formula & case & theory & remark & result \\
\hline
vacant O site near the interface of orthorhombic-phase Hf0.5Zr0.5O2(100) on amorphous SiO2 & 5.7 Å into orthorhombic Hf0.5Zr0.5O2 from interface 2, site bonded to 2 Hf + 1 Zr & HSE & one site in one model; the defect moves or rebonds away from this site & total spin magnetic moment (q = +2) 0.00 Bohr magnetons; shortest Hf-Zr distance across the vacancy in charge state +2 3.43 Å \\
an O vacancy with added SH near the interface of amorphous Al2O3 on amorphous InGaZnO4 & 0.2 Å into the amorphous InGaZnO4 from interface 1 & HSE & one site in one model; the passivant doesn't stay bonded at the defect & total spin magnetic moment (q = +1) 0.00 Bohr magnetons \\
intralayer Ti interstitial in free-standing monolayer 2H-MoSe2 & - & HSE & the same atoms are lower as another defect; such sites, shapes and spins missed their lab check & total magnetic moment (spin only) in charge state -1 1 Bohr magnetons; d_min(Ti–Mo) in charge state -1 2.37 Å; net atomic charge of Ti from Bader analysis, charge state -1 1.46 e \\
Si dangling bond (backed by two Si and one O) near the interface of SiO2 on Si(001) (model 3) & at a depth of 0.8 Å in the Si from interface 2 & HSE & one site in one model & total spin magnetic moment (q = -1) 0.00 Bohr magnetons; Si–O bond length, the shortest bond of the Si atom, in charge state -1 1.681 Å; intrinsic atomic orbital (IAO) partial charge of Si in charge state -1 0.27 e \\